Formula & Space group & Case & Theory & Remark & Result \\
\hline
TiSi$_2$ & Cmcm, orthorhombic & nitrogen trapped by the titanium vacancy, 3 Si and 1 Ti around N, counting Ti vacancy formation relative to pure Ti, N supplied by NH$_3$ with loss of H$_2$ & RPBE on rescaled r²SCAN geometries & not checked against measurements & solution energy without ZPE correction 3.93 eV; heat of solution with the ZPE correction calculated in r2SCAN 3.54 eV \\
insertion channel of the gas-phase SiHCl + SiH$_2$I$_2$ reaction leading to SiH$_2$ISiHClI & - & - & ωB97M-V//ωB97X-D3(BJ) & - & ΔH of reaction at 298 K -184.3 kJ/mol; reaction Gibbs free energy (T = 100 °C, p = 1 bar) -124.0 kJ/mol; reaction Gibbs free energy (T = 200 °C, p = 1 bar) -107.1 kJ/mol; reaction Gibbs free energy (T = 300 °C, p = 1 bar) -90.3 kJ/mol; reaction Gibbs free energy (T = 400 °C, p = 1 bar) -73.6 kJ/mol \\
reaction AlF* + H* → Al* + HF* on Al-terminated D023-ZrAl3(110) & - & - & rev-vdW-DF2 & a lower path, on which other bonds change too, may exist & Al-F separation at the saddle point for the dissociating bond 1.97 Å; length of the forming F-H bond in the transition state 1.19 Å; absolute value of the transition-state imaginary frequency, frozen slab 993 cm-1; transition-state net Bader charge of the adsorbate -0.30 e; ZPE correction to the forward barrier -0.09 eV \\
reaction Ir(MeCp)(cod)* → Ir(MeCp)* + cod* on Ir(211) precovered with 1.1 (MeCp) per nm² & - & 1.82 nm² cell, cod: 1,5-cyclooctadiene & harmonic transition-state theory on rev-vdW-DF2 & this method missed its lab check on clean surfaces' barriers; DFT didn't follow the whole path; may be too fast, as any rise to the separated fragments isn't counted & decadic logarithm of the reactive sticking coefficient at 300 °C in the absence of blocking by the layer 0.0 \\
2H-AlN & - & silicon at the aluminum position neighboring boron at the aluminum position, net charge -1 e & r2SCAN & such values missed their lab check & ΔE$_B$(N 1s) w.r.t. perfect bulk (initial-state approx., 1 atom, 3.7 Å from defect center) 0.18 eV; ΔE$_B$(N 1s) w.r.t. perfect bulk (initial-state approx., 1 atom, 4.2 Å from defect center) -0.71 eV; ΔE$_B$(N 1s) w.r.t. perfect bulk (initial-state approx., 1 atom, 4.7 Å from defect center) -0.69 eV; ΔE$_B$(N 1s) w.r.t. perfect bulk (initial-state approx., 1 atom, 4.8 Å from defect center) -1.03 eV \\
reaction 2.362 W(s) + CH3CH2OH(g) → 0.02128 W17O47(s) + 2 WC(s) + 3 H2(g) & - & - & optB88-vdW//rev-vdW-DF2 & not checked against measurements & electronic energy change of the reaction, ΔE -1.32 eV; ΔG$_{rxn}$ (200 °C, each gas at 1 bar) -2.79 eV; ΔG$_{rxn}$ (300 °C, each gas at 1 bar) -2.96 eV; ΔG$_{rxn}$ (400 °C, each gas at 1 bar) -3.14 eV \\
ordered AlSb$_{0.75}$As$_{0.25}$ & P-43m, cubic & cobalt at the aluminum position, alloy with ordered site occupancies & r²SCAN+rVV10 & - & r$_{min}$(Co–As), charge state q = 0 2.38 Å; off-centre displacement of the Co atom at charge 0 0.08 Å; r$_{min}$(Co–As), charge state q = -1 2.40 Å; off-centre displacement of the Co atom at charge -1 0.04 Å \\
NH-terminated TiN(111) (1 ML of NH on the sites of the next N layer) & - & intact adsorbed HfI4, adsorption density 1.08 nm⁻² & r²SCAN on r²SCAN+rVV10 geometries & an idealized termination & adsorbate-modified work function 5.86 eV \\
β-Si$_3$N$_4$(0001) surface terminated with 6.0 NH$_2$ and 6.0 NH per nm² & - & band of the antisymmetric Si-N stretch of N bonded to Hf and two Si (one mode per cell) at the reacting site after the step N-HfCl3* + N2H4 → N-HfCl2(NHNH2)* + HCl (earlier: HfCl4 binds at N-H and loses Cl as HCl), 1.5 nm² supercell & rev-vdW-DF2 & such values missed their lab check in r2SCAN+rVV10; the product may have lower forms & ω$_{harm}$ 1024 cm-1 \\
gas-phase reaction V(iPr)4 → V(iPr)3 + iPr & - & - & a collision-limit estimate on r²SCAN-D4//PBE0-D3(BJ) & not checked against measurements & upper-limit estimate of log10(k$_∞$ / s⁻¹) at T = 200 °C 0.3 \\
c-BN & - & silicon at the boron position neighboring silicon at the boron position, charge +1, spin 1/2, about C2v symmetry, nucleus: N with 3 B at 1.57 Å and 1 Si at 1.73 Å, 1.73 Å from the atom with the most spin, mean of 2 alike & HSE06 & - & ¹⁴N A-tensor eigenvalue of smallest magnitude 11.7 MHz; nitrogen-14 hyperfine interaction tensor eigenvalue with the middle absolute value 11.7 MHz; ¹⁴N hyperfine A-tensor eigenvalue with the largest absolute value 12.8 MHz; core-polarization contribution to the ¹⁴N isotropic hyperfine coupling constant 0.04 MHz \\
Pt & Fm-3m, cubic & interstitial phosphorus (P$_{\mathrm{i}}$) diffusion, at 1 bar P2, assuming a dilute solution and no compound formation & r²SCAN + harmonic transition-state theory & not checked against measurements; run without spin, though r2SCAN would give the crystal moments; the small cell strains the saddle, raising its energy; beyond the dilute limit, so only a formal value & base-10 logarithm of the permeability in atoms per meter per second at 100 °C 8.1; base-10 logarithm of the permeability in atoms per meter per second at 400 °C 12.4 \\
HfB$_2$ & P6/mmm, hexagonal & interstitial nitrogen, NH$_3$ and H$_2$ partial pressures of 1 bar each, compound formation neglected & RPBE on rescaled r²SCAN geometries & not checked against measurements & log10 of the equilibrium concentration of dissolved N in atoms per host atom at 100 °C -59.4; log10 of the equilibrium concentration of dissolved N in atoms per host atom at 400 °C -32.3; log10 of the equilibrium concentration of dissolved N in atoms per host atom at 800 °C -19.5 \\
amorphous SiO$_2$ surface with a coverage of 4.1 OH/nm² & - & etch step (*O)3SiF + CF4(g) → (*O)2SiF2 + *OCF3 (CF4 breaking the Si-O back bond), 1.45 nm² slab cell, reaction at the Si with starting bonds of 1.58 Å to F and 1.60, 1.61 and 1.63 Å to O, of which the 1.63 Å one is cleaved & HSE06-D3(BJ)//r²SCAN+rVV10 & not checked against measurements; one patch of a glass that a learned potential made; one site of one small amorphous model; the reference surface relaxed to a lower form; the surface is metastable, as it has a lower form & pre-reaction adsorption energy (negative = favorable) -0.25 eV; E$_{rxn}$ (product minus isolated reactants) -1.35 eV \\
amorphous InZnO_x (In/Zn = 1/5) & - & O atom (neighbours Zn at 1.99 Å (which has 5 O), Zn at 2.00 Å (4 O), Zn at 2.01 Å (4 O), Zn at 2.03 Å (4 O)), undefected host, quenched structure no. 3 & LAK ΔSCF on r²SCAN geometries & not checked against measurements; a learned potential made the glass & oxygen 1s core-level binding energy minus its mean value in the film without defects 0.15 eV \\
diamond (C) & - & substitutional platinum dopant, charge +1, spin 1/2, about C3v symmetry, nucleus: Pt with 7 C at 1.86 to 2.52 Å, part of the defect, 1.86 Å from the atom with the most spin & PBEsol on HSE06 geometries & transition-metal guests' couplings missed their lab check; the orbital term is left out, and may be large & ¹⁹⁵Pt dipolar hyperfine constant A$_{dip}$ (A$_∥$ = A$_{iso}$ + 2A_dip) 540 MHz \\